{"compound": "a-In–Ga–Zn–O with cation ratio In:Ga:Zn = 4:1:1", "system": "O atom (bonded to 4 In; to 3 In without the defect; 2.64 Å from the defect) at interstitial H (charge -1; as H on metal; nearest metals In at 1.9 Å, Zn at 2.0 Å, In at 2.0 Å, Ga at 3.2 Å and In at 3.5 Å)", "method": "LAK on r²SCAN geometries", "remark": "such values missed their lab check; a learned potential made the glass; usually not the lowest form at this charge", "NQCC C_Q for ¹⁷O [MHz]": 1.09}
{"compound": "a-In–Ga–Zn–O with cation ratio In:Ga:Zn = 1:3:2", "system": "O atom (bonded to 2 In, 1 Ga and 1 Zn at 1.99 to 2.18 Å), quenched structure 3, no defects", "method": "r²SCAN with semicore states", "remark": "such values missed their lab check; a learned potential made the glass", "NQCC C_Q for ¹⁷O [MHz]": -2.51}
{"compound": "amorphous In-Ga-Zn oxide (In:Ga:Zn = 1:4:1)", "system": "O atom (bonded to 1 In, 1 Ga and 1 Zn at 1.84 to 2.07 Å) (the lower in coupling of 2 such), defect-free, quenched sample 1", "method": "r²SCAN", "remark": "such values missed their lab check; a learned potential made the glass", "NQCC C_Q for ¹⁷O [MHz]": 3.16, "electric field gradient asymmetry parameter": 0.70}
{"compound": "a-In–Ga–Zn–O with cation ratio In:Ga:Zn = 1:1:4", "system": "O atom (bonded to 1 In, 1 Ga and 2 Zn at 1.84 to 2.37 Å), quenched structure 2, no defects", "method": "LAK on r²SCAN geometries", "remark": "such values missed their lab check; a learned potential made the glass", "NQCC C_Q for ¹⁷O [MHz]": 2.91}
{"compound": "Ga2O3 in the amorphous state", "system": "O atom (bonded to 3 Ga; 2.43 Å from the defect) at an O vacancy holding two H (charge 0; as two H on metals; the missing O was bonded to 4 Ga; nearest metals Ga at 1.8 Å, Ga at 2.1 Å, Ga at 2.2 Å, Ga at 2.3 Å and Ga at 3.2 Å)", "method": "r²SCAN", "remark": "such values missed their lab check; a learned potential made the glass", "NQCC C_Q for ¹⁷O [MHz]": 7.49, "electric field gradient asymmetry parameter": 0.13}
{"compound": "In-Zn-O in the amorphous phase (In:Zn at. ratio 5:1)", "system": "O atom (bonded to 3 In at 2.03 to 2.07 Å), quenched structure 2, no defects", "method": "HSE06 on r²SCAN geometries", "remark": "such values missed their lab check; a learned potential made the glass", "NQCC C_Q for ¹⁷O [MHz]": 5.68}
{"compound": "a-In–Ga–Zn–O with cation ratio In:Ga:Zn = 10:1:1", "system": "O atom (bonded to 4 In; 3.30 Å from the defect) at an O vacancy (charge +2; the missing O was bonded to 3 In; nearest metals In at 1.9 Å, In at 2.2 Å, In at 2.6 Å, In at 3.5 Å and In at 3.7 Å)", "method": "HSE06 on r²SCAN geometries", "remark": "such values missed their lab check; a learned potential made the glass; the structure isn't a minimum in HSE06; includes a lasting rearrangement of the glass", "NQCC C_Q for ¹⁷O [MHz]": -1.77}
{"compound": "InGaZnO4 (amorphous, low density, 5.24 g/cm³)", "system": "O atom (bonded to 2 In and 1 Zn at 1.97 to 2.16 Å), quenched structure 2, no defects", "method": "r²SCAN", "remark": "such values missed their lab check; a learned potential made the glass", "NQCC C_Q for ¹⁷O [MHz]": -5.97, "electric field gradient asymmetry parameter": 0.80}
{"compound": "amorphous In-Ga-Zn oxide (In:Ga:Zn = 1:2:1)", "system": "O atom (bonded to 2 In and 2 Ga; 2.74 Å from the defect) at an O vacancy holding two H (charge 0; as two H on metals; the missing O was bonded to 3 In; nearest metals In at 2.1 Å, In at 2.1 Å, In at 2.1 Å, Ga at 3.2 Å and Zn at 3.7 Å)", "method": "LAK on r²SCAN geometries", "remark": "such values missed their lab check; a learned potential made the glass", "NQCC C_Q for ¹⁷O [MHz]": -2.13}
{"compound": "amorphous In2O3", "system": "O atom (bonded to 4 In; to 3 In without the defect; 3.08 Å from the defect) at an O vacancy (charge 0; the missing O was bonded to 4 In; nearest metals In at 1.6 Å, In at 1.8 Å, In at 2.2 Å, In at 2.5 Å and In at 3.6 Å)", "method": "HSE06 on r²SCAN geometries", "remark": "such values missed their lab check; a learned potential made the glass", "NQCC C_Q for ¹⁷O [MHz]": 3.13}
{"compound": "In-Ga-O in the amorphous phase (In:Ga at. ratio 3:1)", "system": "O atom (neighbours Ga at 1.83 Å (which has 4 O), In at 2.10 Å (5 O), In at 2.13 Å (5 O); 3.0 Å from the defect) at an O vacancy holding one H (charge +1; as H on metal; the missing O was bonded to 3 In and 1 Ga; nearest metals Ga at 1.7 Å, In at 2.2 Å, In at 2.5 Å, Ga at 3.3 Å and In at 3.4 Å)", "method": "HSE06 on r²SCAN geometries", "remark": "such values missed their lab check; a learned potential made the glass", "NQCC C_Q for ¹⁷O [MHz]": 4.75, "electric field gradient asymmetry parameter": 0.30}
{"compound": "Ga-Zn-O in the amorphous phase (Ga:Zn at. ratio 5:1)", "system": "O atom (neighbours Ga at 1.80 Å (which has 4 O), Ga at 1.82 Å (5 O), Ga at 2.26 Å (5 O); 2.73 Å from the defect) at interstitial H (charge -1; as H on metal; nearest metals Ga at 1.7 Å, Ga at 2.0 Å, Ga at 2.2 Å, Ga at 2.7 Å and Ga at 2.9 Å)", "method": "r²SCAN", "remark": "such values missed their lab check; a learned potential made the glass; usually not the lowest form at this charge", "NQCC C_Q for ¹⁷O [MHz]": 5.68, "electric field gradient asymmetry parameter": 0.41}